DFT results

scalar-relativistic r²SCAN gives a pair of neutral Br and I atoms in vacuum (energies in the center-of-mass system, collision at zero impact parameter, lowest state found) (remark: not checked against measurements) a distance of closest approach at 1 eV of 1.995 angstrom, a distance of closest approach at 3 eV of 1.906 angstrom, a distance of closest approach at 10 eV of 1.732 angstrom, a distance of closest approach at 30 eV of 1.506 angstrom, a distance of closest approach at 100 eV of 1.208 angstrom and a distance of closest approach at 300 eV of 0.936 angstrom.
a mean-field microkinetic model on r²SCAN+rVV10//rev-vdW-DF2 (worse than guessing on published processes) predicts that the CpNi(η³-C3H5)/Al(CH3)3 thermal ALD process for NiAl on Al/Ni-terminated NiAl(110) (doses: 10 Pa for 2 s then 100 Pa for 10 s, with 5 s purges) (remark: this model missed its lab check; the model has no sink for the precursor's carbon, so any that stays limits growth; no growth of NiAl, with solid C favoured; that may be false, as this functional puts deposition too far uphill; not yet steady) has a net Al GPC at 300 °C of 0.0089 atoms/nm², a net Ni GPC at 300 °C of 0.00 atoms/nm², a net Al GPC at 400 °C of 0.032 atoms/nm² and a net Ni GPC at 400 °C of 0.00 atoms/nm².
LAK predicts that LaNi4Si [Cmmm, #65] (after r2SCAN structural relaxation, unit cell with c < a < b) has a ρλ along the a axis at constant λ of 17.3 ×10⁻¹⁶ Ω m², a ρλ along the b axis at constant λ of 10.2 ×10⁻¹⁶ Ω m², a ρλ along the c axis at constant λ of 11.8 ×10⁻¹⁶ Ω m² and a ρλ product (constant mean free path, from the direction-averaged conductivity) of 12.5 ×10⁻¹⁶ Ω m².
scalar-relativistic CCSD(T) gives a pair of neutral Zr and Pb atoms in vacuum (lowest state found, E(AB) − E(A) − E(B)) (remark: not checked against measurements; lacks spin-orbit coupling, which matters here) an energy relative to the separated atoms at R = 1.1 Å of 190.0 eV, an energy relative to the separated atoms at R = 1.2 Å of 127.1 eV, an energy relative to the separated atoms at R = 1.3 Å of 86.21 eV, an energy relative to the separated atoms at R = 1.4 Å of 58.84 eV, an energy relative to the separated atoms at R = 1.5 Å of 40.01 eV and an energy relative to the separated atoms at R = 1.6 Å of 26.86 eV.
rev-vdW-DF2 gives a single Al adatom on monolayer WS2 (unreacted with the surface) (remark: the same calculation in r2SCAN+rVV10 missed its lab check) an adatom adsorption energy vs. free atom, sign chosen so that positive means bound of 1.18 eV.
PBEsol gives B diffusion along the Σ3 (112)[1-10] symmetric tilt grain boundary in bcc Mo (remark: the same calculation in r2SCAN missed its lab check) an energy of substitutional B above the most favourable B configuration there of 0.99 eV and a relative stability of the B interstitial (energy above the lowest-energy B state there) of 0.00 eV.
r²SCAN+rVV10 predicts that a 5-atom Ag cluster on bare Ti-terminated TiN(111) (unreacted with the surface) (remark: this method missed its lab check; the program warned about an electronic state; the slab's magnetism may be an artefact) has an energy of the heaped or upright form less the flat-lying form of 1.04 eV.
r²SCAN+rVV10 gives β-Si3N4(0001) (F: 6.0 nm⁻², NH: 6.0 nm⁻²) plus 2.7 adsorbed HF per nm² (surface area of 1.50 nm² per cell) (remark: a rebuilt layer, which a real surface needn't reach) a mean net Bader charge before modification, lifted surface Si atoms bonded to 3 added F atoms of 3.27 e, a post-modification mean Bader charge, lifted surface Si bonded to 3 added F of 3.36 e, a mean intact Si–N back-bond length prior to modification for a raised surface Si atom that binds 3 added F of 1.714 angstrom and an average length of the intact Si–N back bonds after surface modification (lifted surface Si bonded to 3 added F) of 1.783 angstrom.
LDA + Kubo-Greenwood on PBEsol geometries gives random substitution of zirconium by aluminum in zirconium trialuminide [I4/mmm, #139] (D0₂₃-type, 2.9 in every 100 lattice sites, corresponding to 12% of the zirconium sites, no phonons, directionally averaged) (remark: not checked against measurements) an electrical resistivity in the T → 0 limit of 95.2 μΩ cm and a specific residual resistivity of the defects ρ0/c of 33 μΩ cm per % of sites.
PBEsol gives the band of the in-plane vibration of H bonded to three Ru (the higher in wavenumber of 2 such; one mode per cell) at the reacting site after the step N2H4 → NHNH2* + H* (N2H4 dissociates at a bond to H) on Ru(0001) (clean) (in-plane cell area of 1.0 nm²) (remark: not checked against measurements; the product may have lower forms) an out-of-plane IR intensity per cell of 0.1 km/mol.
r²SCAN+rVV10 predicts that polar orthorhombic (Pca21) HfO2 with Y on 6.25% of the cation sites and compensating vacancies on 1.56% of the O sites ((001) film at -1% biaxial strain, one quasi-random Hf30Y2O63 cell) has a density (ρ) of 10.274 g/cc and an ω_eff of the polar phonons of 315 cm-1.
r2SCAN gives the B-H pair (B_Ga–H_i) in cubic gallium monoarsenide (charge 0, C3v symmetry, atom: the defect's H, with 1 B as neighbours) a highest single-atom vibrational wavenumber with all other atoms frozen of 1961 cm-1, an Einstein-oscillator wavenumber ν̃_E for one atom vibrating along its second-stiffest axis in an otherwise rigid lattice of 765 cm-1 and a lowest principal Einstein frequency of the atom with the rest of the lattice held fixed of 765 cm-1.
ωB97M-V/SMD//B3LYP-D4 gives the second activated complex formed when an aqueous HF2⁻ ion cleaves the yttrium–oxygen bond of the Y2O3 model compound Y(OH)F(H2O)-OY(OH)2(H2O) (3 further explicit waters, etchant at 1 mol/L, a path on which the metal first binds the new group; at this point: Y-F forms) an Y-O WBO (bond to leaving group) of 0.41, a net atomic charge of the yttrium centre from intrinsic atomic orbitals of 1.49 e, an IAO charge on the leaving O of -0.85 e and an Y-F Wiberg bond order (forming bond) of 0.07.
rev-vdW-DF2//r²SCAN+rVV10 predicts that the reaction Mo(NtBu)2(NMe2)2 → Mo(NtBu)2(NMe2)* + NMe2* (Mo(NtBu)2(NMe2)2 = bis(tert-butylimido)bis(dimethylamido)molybdenum) at a full inhibitor layer of 3-hexyne (bound by hexyne → C6H9* + ½ H2; 3.4 per nm²) on bare W(110) slab (A = 1.48 nm² per cell) (remark: not checked against measurements; a product has no bond to the surface, and might desorb) has a reaction energy from the separated reactants to the adsorbed products of 2.58 eV.
r²SCAN on r²SCAN+rVV10 geometries gives a C atom (in C6H13S; bonded to 2 H, C and S) of reacted HexSH (split into C6H13S (on Zr) and H (on O)) on hydroxylated m-ZrO2(-111) slab with 4.5 bridge-bonded OH per nm² of surface (adsorbate coverage of 0.75 per nm²) (remark: other products may be lower) a Q_Bader of C (ground state) of -0.04 e, a final-state Bader charge of C, including the core-hole charge of -1.06 e and an adsorbate's uptake of Bader electrons in response to core ionisation (overstates the charge transfer) of 0.19.
r2SCAN predicts that a Zn atom (bonded to 3 O; to 4 O without the defect; 1.76 Å from the defect) at an O vacancy (charge 0; the missing O was bonded to 3 In and 1 Zn; nearest metals Zn at 1.8 Å, In at 2.0 Å, In at 2.5 Å, In at 2.7 Å and Zn at 2.8 Å) in amorphous In-Zn-O with In:Zn = 1:1 (remark: such values missed their lab check; a learned potential made the glass; the sign means little, as η is near 1) has a ⁶⁷Zn NQCC (C_Q) of -10.9 MHz and a η (EFG) of 0.92.